When monoclinic barium calcium aluminum arsenide (Ba2CaAl2As4) (C2/m) is calculated with r2SCAN+rVV10, the me*[010] is 0.15 m_e, the electron effective mass at 5° from the c axis is 0.60 m_e and the mn* at 5° to the bc-plane normal is 1.2 m_e.
We ran r2SCAN+rVV10 on monoclinic C8H22I6N2Pb (P2_1/c) and found that its Bader partial charge averaged over N sites is -1.12 e, its Bader partial charge averaged over H sites is 0.16 e, its Bader partial charge averaged over Pb sites is 1.00 e, its Bader partial charge averaged over C sites is 0.04 e and its Bader partial charge averaged over I sites is -0.42 e.